{"formula": "reaction Ru(dmpd)* + H* → Ru* + Hdmpd* on Ru(0001)", "case": "Hdmpd: 2,4-dimethyl-1,3-pentadiene, dmpd: 2,4-dimethylpentadienyl", "xc": "harmonic transition-state theory on optB88-vdW//rev-vdW-DF2", "remark": "the same calculation in rev-vdW-DF2 missed its lab check on barriers; the saddle is only one stage's, and another may be higher; DFT didn't follow the whole path", "log10 of the forward rate constant in s⁻¹ (200 °C, per site at unit coverages)": -1.3, "log10 of the forward rate constant in s⁻¹ (300 °C, per site at unit coverages)": 1.1, "log10 of the forward rate constant in s⁻¹ (400 °C, per site at unit coverages)": 2.8, "log10 of the backward rate constant in s⁻¹ (300 °C, per site at unit coverages)": 3.7}
{"formula": "surface decomposition of Mo(CO)* to Mo* + CO* over Mo(110)", "xc": "harmonic transition-state theory on rev-vdW-DF2", "remark": "this method missed its lab check on barriers", "log10 of the forward rate constant in s⁻¹ (200 °C)": 11.1, "log10 of the forward rate constant in s⁻¹ (300 °C)": 11.5, "log10 of the forward rate constant in s⁻¹ (400 °C)": 11.8, "log10 of the backward rate constant in s⁻¹ (300 °C, per site at unit coverages)": 12.5}